First-principles data

S-decorated O vacancy near the interface of amorphous HfO2 on amorphous In2O3, 0.6 Å into the a-In2O3 from interface 1 / HISS (remark: one site in one model; one charge is only metastable; the glass itself may hold the carrier; the passivant doesn't stay bonded at the defect; includes a wider rearrangement of the stack; the same calculation in HSE06 missed its lab check) / +4/+3 CTL referenced to the VBM of amorphous In2O3 3.50 eV
thermal-mode ALD Mo on Mo(110) (precursor: Mo(C6H6)2, co-reactant: CH3CH2OH), doses: 10 Pa for 2 s then 100 Pa for 10 s, with 5 s purges / a mean-field microkinetic model on RPBE//rev-vdW-DF2 (worse than guessing on published processes) (remark: this model missed its lab check; the model has no sink for the precursor's carbon, so any that stays limits growth; no growth of Mo, with solid Mo2C favoured; that may be false, as this functional puts deposition too far uphill) / net growth per cycle (GPC) of Mo at 100 °C 0.00 atoms/nm² / net growth per cycle (GPC) of Mo at 200 °C 0.00 atoms/nm²
reaction Ru(dmbd)(CO)3(g) + 6 HCOOH(g) → Ru(s) + 15 CO(g) + 11 H2(g), dmbd: 2,3-dimethylbutadiene / rev-vdW-DF2 (remark: this method missed its lab check, putting depositions too far uphill) / reaction energy without zero-point or thermal corrections 18.27 eV / free energy of reaction, ΔGr, at 200 °C and a partial pressure of 1 bar for each gas 2.79 eV / free energy of reaction, ΔGr, at 300 °C and a partial pressure of 1 bar for each gas 0.19 eV / free energy of reaction, ΔGr, at 400 °C and a partial pressure of 1 bar for each gas -2.43 eV
the aqueous conversion of [Cu(CH5N)(H2O)5]²⁺ (octahedral, doublet, ligand bound by 1 amine N) to [Cu(CH5N)(H2O)4]²⁺ (square pyramidal, doublet, ligand bound by 1 amine N), balanced by liquid water; ligand, in any protonation state: methylamine / ωB97M-V/SMD//B3LYP-D4 with no outer waters (remark: not checked against measurements) / Gibbs energy change under standard-state conditions at 25 °C 4.6 kJ/mol
gaseous GeF4(thf), name: tetrafluoro(tetrahydrofuran)germanium / ωB97X-D3(BJ) / zero-point vibrational energy 3.556 eV
a-Si3N4 slab terminated by NH2 (4.3 nm⁻²) and NH (4.3 nm⁻²), reaction Mo(cht)(CO)3 → Mo(cht)(CO)2* + CO (Mo(cht)(CO)3 = tricarbonyl(cycloheptatriene)molybdenum), A = 1.16 nm² per cell / ωB97M-V//r2SCAN+rVV10 (remark: r2SCAN+rVV10 missed its lab check on barriers; its edge-sharing tetrahedra may be unusually reactive; one patch of a glass that a learned potential made; the slab has a lower form) / reaction barrier from the adsorbed state 1.51 eV / ΔETS (vs. separated reactants) 0.54 eV
surface reaction CH2CHCHCH2* + O* ⟶ CH2CHCHCH* + OH* on the Rh(111) slab / harmonic transition-state theory on RPBE//rev-vdW-DF2 / log10 of the forward rate constant in site⁻¹ s⁻¹ at 200 °C and unit coverages -2.2 / log10 of the forward rate constant in site⁻¹ s⁻¹ at 300 °C and unit coverages 0.5 / log10 of the forward rate constant in site⁻¹ s⁻¹ at 400 °C and unit coverages 2.4 / log₁₀(k_−1/s⁻¹), reverse step, per site with θ = 1 for each reacting adsorbate, T = 300 °C 3.0
anatase TiO2 with 1 Dy for Ti and 1 F for O in 8 formula units, lowest arrangement found, stress-free, space group Cm, the ideal anatase cell's axes a ≤ b / GGA-PBEsol (remark: not checked against measurements; the anatase cell is probably only metastable) / lattice constant a 3.775 angstrom / lattice constant b 3.814 angstrom / c lattice parameter 10.031 angstrom / V per formula unit 36.10 Å³ / largest absolute difference between a cell angle and 90° 0.6 deg
gaseous ZrCl2Br, name: bromodichlorozirconium / ωB97M-V//ωB97X-D3(BJ) (remark: a ground state's spin is unsure; spin-contaminated) / change in anion energy upon geometry optimization from the neutral structure -0.10 eV
diamond cubic Si, Zr_i center, charge +1, spin 3/2, about Td symmetry, nucleus: Zr with 10 Si at 2.52 to 2.81 Å, part of the defect and with the most spin / HSE (remark: not checked against measurements) / e²qQ/h (⁹¹Zr) 0.00 MHz
bare (110) face of tungsten, reaction HfCp(NMe2)3 → C11H22HfN3* + H* (by C-H scission; HfCp(NMe2)3 = (cyclopentadienyl)tris(dimethylamido)hafnium) at a full inhibitor layer of ethanol (bound by EtOH → C2H5O* + ½ H2; 6.7 per nm²), lateral cell area 1.48 nm², under 10 Pa of gas / transition-state theory on optB88-vdW//r2SCAN+rVV10 (remark: not checked against measurements; a product has no bond to the surface, and might desorb; an unconfirmed saddle; assumes that the H is carried off; with estimated vibrations) / base-10 logarithm of the per-site net rate in s⁻¹ at 150 °C, assuming no competing reactions -24.4 / base-10 logarithm of the per-site net rate in s⁻¹ at 250 °C, assuming no competing reactions -21.1 / base-10 logarithm of the per-site net rate in s⁻¹ at 350 °C, assuming no competing reactions -18.8
amorphous oxide with a metal composition of In:Ga:Zn = 2:1:3, O atom (bonded to 1 Ga and 3 Zn; to 2 Ga and 2 Zn without the defect; 2.61 Å from the defect) at an O vacancy (charge 0; the missing O was bonded to 1 In, 1 Ga and 2 Zn; nearest metals Ga at 1.7 Å, In at 1.9 Å, Zn at 2.0 Å, Zn at 2.6 Å and Ga at 2.8 Å) / r²SCAN (remark: not checked against measurements; a learned potential made the glass; it may ionize in a larger cell; with the core hole its sign may differ) / initial-state O 1s binding energy relative to the average for oxygen in the defect-free film -0.03 eV / initial-state O 1s core-level shift (CLS) from the same atom's binding energy in the pristine structure -0.46 eV